Computed values

baddeleyite (zirconia), (Al<sub>Zr</sub> + H<sub>i</sub>) complex / HSE / metastable ε(-1/0) − E<sub>v</sub> 5.20 eV / metastable E<sub>c</sub> − ε(-1/0) 0.01 eV / metastable ε(-2/-1) − E<sub>v</sub> 3.49 eV / metastable E<sub>c</sub> − ε(-2/-1) 1.72 eV
Br1 N3 Pr6 S4(101) (Pnma), Pr-terminated, with Pr<sub>2</sub>NS<sub>2</sub>Br beneath, from the bulk band edges / r²SCAN (remark: 4f levels left out) / electron affinity 3.32 eV